DFT results

compound, symmetry, system, method, result
lutetium tantalate, P4̄m2, pressure: 9 GPa, DFT-PBEsol, calculated smallest direct gap 2.635 eV
ordered Ga₀.₅Al₀.₅N, P3m1, -1.5% equibiaxial strain in (0001), HSE06@PBE, calculated band gap 4.07 eV
WMoCo6, P4/mmm, -, PET-OMat-S (machine-learned potential), lowest optical phonon at the zone centre (negative if imaginary) 130.6 cm⁻¹
HfNbN₂, C2/m, cell parameters taken from HfZrN₂, MS2, density of states within about 0.2 eV of the Fermi level 0.217 states/eV per atom